| crystal | space group | case | theory | result |
|---|---|---|---|---|
| MgV2O5(SO4) | P4/nmm | - | r2SCAN meta-GGA | magnetic moment 0.0 μB/atom |
| LiY2Ir2I2 | R-3m | - | r2SCAN+rVV10 | ΔH_f -1.1 eV atom⁻¹ |
| Na3Sn2Bi | P4/mmm | - | r2SCAN+rVV10 | crystal density 5.44 g/cc; ΔE vs. competing phases 71 meV/atom; atomization energy per atom 2.41 eV atom⁻¹; total DOS at the Fermi energy 0.39 per eV per atom |
| NaBaH3 | Pm-3m | - | r2SCAN meta-GGA | crystal density 3.54 g/cc; ΔE vs. competing phases 31 meV/atom; atomization energy per atom 2.49 eV atom⁻¹ |
| perovskite ScCrO3 | - | - | derived from harmonic phonons (r2SCAN+U, with PBEsol+U's Born charges) | harmonic volumetric phonon heat capacity ρc_v at 298 K calculated with r²SCAN+U 3.04 MJ/(m³·K) |
| NaNiSb2 | P-3m1 | - | r2SCAN meta-GGA | bulk resistivity at room temperature 19 uOhm cm |
| Hg3(SCN)2 | C2/m | - | HSE06 hybrid DFT | calculated E_g (direct) 2.78 eV |
| KSbBr4 | C2/c | - | r2SCAN+rVV10 | crystal density 3.87 g/cc; ΔE vs. competing phases 22 meV/atom; atomization energy per atom 2.72 eV atom⁻¹ |
| SrSb2SeF | I4/mmm | - | r2SCAN+rVV10 | calculated band gap E_g 0.0 eV |
| YAgS2 | Pnma | - | r2SCAN meta-GGA | ΔH_f -1.6 eV atom⁻¹ |
| ZnNH | P213 | - | r2SCAN+D4 | ΔH_f -0.3 eV atom⁻¹ |
| La2GaRhO6 | R-3 | temperature: 300 | Boltzmann equation in PET-MAD (on a structure that the potential relaxed and DFT didn't) | mean lattice thermal conductivity κ_L at room temperature (BTE, machine learning potential) 1.70 W/m·K; MLIP-BTE lattice thermal conductivity κ_L in the best-conducting direction at room temperature 1.90 W/m·K; lattice contribution to the thermal conductivity at room temperature, minimized over direction (Boltzmann equation, ML interatomic potential) 1.60 W/m·K; κ_L,max/κ_L,min at room temperature (MLIP, BTE) 1.15; isotopically pure mean κ_L at room temperature (MLIP, BTE) 1.70 W/m·K; average fractional linewidth Γ/ω at room temperature from the phonon BTE with an ML potential 7.2 % |
| NaPd3H2 | P4/mmm | - | r2SCAN meta-GGA | crystal density 8.44 g/cc; atomization energy per atom 3.17 eV atom⁻¹; total DOS at the Fermi energy 0.26 per eV per atom |
| Ti2CSb2 | R-3m | - | r2SCAN+rVV10 | maximum plasma frequency over all directions 6.91 eV; mean plasma frequency ω_p,∥ parallel to the layers 6.91 eV |
| YNi2Be2 | I4/mmm | - | r2SCAN+rVV10 | ΔH_f -0.3 eV atom⁻¹ |
| LiTlS | P4/nmm | - | r2SCAN+rVV10 | highest hole effective mass in any crystal direction 1.24 m_0; separation ΔE between the top valence band and the next lower band at the hole band edge 0.86 eV; minimum energy separation to the next conduction band for states near the CBM 0.78 eV; minimum splitting between the top two valence bands near the VBM 0.33 eV; absolute CBM offset between spin channels 0.00 eV; depth of the highest opposite-spin valence state below the valence band maximum 0.00 eV |